Computed values

TiTaN3 in C2/m by r2SCAN+rVV10 → volume 12.0 Å³ per atom
CoPtRh in P3m1, trigonal by r2SCAN meta-GGA → formation energy -0.03 eV per atom
Al3VZr2 in Cmcm, orthorhombic, (110) facet by r2SCAN meta-GGA → work function 3.91 eV
MgZn2Cl6 in Pmmn, (001) surface by r2SCAN+rVV10 → ionization energy 8.15 eV
Cu2InAlTe4 in I-42m, interstitial H by r2SCAN, against HSE06's band edges → defect's donor level, below the conduction-band bottom 0.54 eV, defect's acceptor level, above the valence-band top 0.62 eV, defect's deepest level, from the nearer band edge 0.54 eV, formation energy of interstitial H⁺ at the valence-band top 1.28 eV
Ag2BeO4Si in Pca21, orthorhombic by r2SCAN meta-GGA → magnetic moment 0.00 μB per atom
ScAg2In in Fm-3m, (211) surface by r2SCAN meta-GGA → surface energy 1.24 J/m²
Co3Mo3N in Fd-3m, cubic by r2SCAN meta-GGA → magnetic moment 0.86 μB per atom
silicon diselenide (SiSe2) in P42/nmc, tetragonal by HSE06 hybrid DFT → theoretical least direct gap 2.27 eV, theoretical band gap with spin-orbit coupling 1.90 eV; vs experiment: SiSe2 (phase not stated): band gap = 2.4 eV
EuSb11As12Te35I in Cm by r2SCAN+rVV10 → formation energy -0.11 eV per atom
Ba3Cu3KP3 in R3m, rhombohedral by r2SCAN+rVV10 → volume 27.0 Å³ per atom
Ba6O18Ta5 in R-3m, rhombohedral by r2SCAN meta-GGA → density 8.10 g/cm³, energy above competing phases 9 meV/atom, cohesive energy 6.84 eV/atom, states at Fermi level 0.21 per eV per atom
BeBi7Pd16 in P-1, triclinic by DFT (PBEsol) → magnetic moment 0.00 μB per atom
P10Si7Sr in P1, triclinic, (001) facet by r2SCAN meta-GGA (remark: may be polar) → surface energy 0.76 J/m²
YAM (Y4Al2O9) in P21/c, monoclinic by r2SCAN meta-GGA → electronic permittivity by r2SCAN 3.43
Li5GaAs2S in I-4m2 by r2SCAN+rVV10 → density 3.15 g/cm³, energy above competing phases 19 meV/atom, cohesive energy 3.22 eV/atom
Cd5Hg2Se6Te3Zn2 in P1, triclinic by r2SCAN+rVV10 → shear modulus 16 GPa, Young's modulus 44 GPa
Ti3Ta2Re4Pd in P4/mmm by r2SCAN meta-GGA → density 14.46 g/cm³, energy above competing phases 35 meV/atom, cohesive energy 6.93 eV/atom, states at Fermi level 0.38 per eV per atom
Bi2O4Pb2Se in I4/mmm, tetragonal by evGW0 → theoretical band gap 1.54 eV
Ba2PdPt in P21/m, monoclinic, (001) facet by r2SCAN meta-GGA → work function 2.04 eV
Hf2Nb3C2 in I4/mmm by r2SCAN meta-GGA → magnetic moment 0.00 μB per atom
Cs2Cu10Na10Pt13 in C2/m, monoclinic by r2SCAN meta-GGA → density 9.17 g/cm³, energy above competing phases 25 meV/atom, cohesive energy 3.82 eV/atom, states at Fermi level 0.26 per eV per atom
Pt4Ru in R-3m, rhombohedral by r2SCAN meta-GGA → energy above competing phases 15 meV/atom, states at Fermi level 1.38 per eV per atom
V17Si40 in C222 by r2SCAN meta-GGA → formation energy -0.33 eV per atom
Cs6O21Pb6Si2Ti4 in P-31m, trigonal, substitutional barium impurity at the cesium site (Ba_{Cs}) by the study of a defect (r2SCAN, against HSE06's band edges, with one trapped carrier's self-interaction removed) → defect's formation energy in mid-gap, under the growth that favours it 0.18 eV
BGeLiO4 in I-4, tetragonal by HSE06 hybrid DFT → theoretical least direct gap 7.06 eV, theoretical band gap with spin-orbit coupling 6.78 eV
In3N7Nb3Ta12 in P-31m, trigonal, (0001) facet by r2SCAN meta-GGA → work function 3.99 eV
N3Nb2 in Immm, orthorhombic, (001) facet by r2SCAN meta-GGA → work function 4.08 eV
AsIrSe in Pca21, orthorhombic, (010) facet by r2SCAN+rVV10 → surface energy 1.48 J/m²
Pr3RhTe4 in I-42d, tetragonal by r2SCAN+rVV10 (remark: 4f moments left out) → magnetic moment 0.00 μB per atom
TiMo2Al in Fm-3m by r2SCAN meta-GGA (remark: the magnetic order is undecided) → magnetic moment 0.23 μB per atom
Sn2(AsO4)(PO4)(OH)2·2H2O in P1, triclinic, (101) facet by r2SCAN meta-GGA (remark: may be polar) → surface energy 0.64 J/m²